Calculated properties

## orthorhombic SbGaPAs (#25)
DFT (PBE) results
V/N: 27.4 Å³/atom